gaseous HfCp(NMe2)2, name: (cyclopentadienyl)bis(dimethylamido)hafnium / r²SCAN-D4//ωB97X-D3(BJ) (remark: not checked against measurements; more diffuse functions might bind the anion more; the ion is at best metastable) / adiabatic electron affinity 0.03 eV / vertical detachment energy (VDE) of the anion 0.06 eV
gaseous Zr(vinyl)(OMe)3, name: trimethoxo(vinyl)zirconium / r²SCAN-D4//ωB97X-D3(BJ) (remark: not checked against measurements; the ion is at best metastable) / adiabatic electron affinity -0.15 eV / vertical detachment energy (VDE) of the anion 0.76 eV
gaseous Mo(iPrCp)H2, name: dihydrido(isopropylcyclopentadienyl)molybdenum / B2GP-PLYP-D3(BJ)//ωB97X-D3(BJ) (remark: not checked against measurements; a ground state's spin is unsure) / adiabatic electron affinity 1.02 eV / vertical detachment energy (VDE) of the anion 1.18 eV
gaseous SeMe(vinyl), name: methyl(vinyl)selenium / B2GP-PLYP-D3(BJ)//ωB97X-D3(BJ) (remark: not checked against measurements; the ion is at best metastable) / adiabatic electron affinity (anion is a weakly bound complex of fragments) -0.39 eV / anion vertical detachment energy (anion consists of loosely bound fragments) 2.18 eV
gaseous SiMe2, name: dimethylsilicon / B2GP-PLYP-D3(BJ)//ωB97X-D3(BJ) / adiabatic electron affinity 0.41 eV
gaseous SiF4(PMe3), name: tetrafluoro(trimethylphosphine)silicon / r²SCAN-D4//ωB97X-D3(BJ) (remark: not checked against measurements; the ion is at best metastable; a dipole-bound anion wouldn't show in this basis) / adiabatic electron affinity (anion is a weakly bound complex of fragments) -0.20 eV
gaseous CF2BrCF2Br, name: 1,2-dibromotetrafluoroethane / ωB97M-V//ωB97X-D3(BJ) (remark: not checked against measurements) / adiabatic electron affinity 1.22 eV / vertical detachment energy (VDE) of the anion 3.06 eV
gaseous CoH(CO)2, name: dicarbonylhydridocobalt / r²SCAN-D4//ωB97X-D3(BJ) (remark: not checked against measurements; the double hybrid and the other functionals disagree) / adiabatic electron affinity 1.73 eV / vertical detachment energy (VDE) of the anion 2.39 eV
gaseous MoOCl2(OH2), name: aquadichlorooxomolybdenum / ωB97M-V//ωB97X-D3(BJ) (remark: not checked against measurements) / adiabatic electron affinity (anion is a weakly bound complex of fragments) 1.78 eV
gaseous GaCl(NH3), name: amminechlorogallium / CCSD(T)//ωB97X-D3(BJ) (remark: not checked against measurements; the ion is at best metastable; a dipole-bound anion wouldn't show in this basis) / adiabatic electron affinity (anion is a weakly bound complex of fragments) 0.02 eV
gaseous Ta(NEtMe)3, name: tris(ethylmethylamido)tantalum / PBE0-D3(BJ)//ωB97X-D3(BJ) (remark: not checked against measurements; the ion is at best metastable) / adiabatic electron affinity 0.00 eV / vertical detachment energy (VDE) of the anion 0.16 eV
gaseous TeH(vinyl), name: hydrido(vinyl)tellurium / PBE0-D3(BJ)//ωB97X-D3(BJ) (remark: not checked against measurements; the ion is at best metastable) / adiabatic electron affinity -0.19 eV / vertical detachment energy (VDE) of the anion 1.24 eV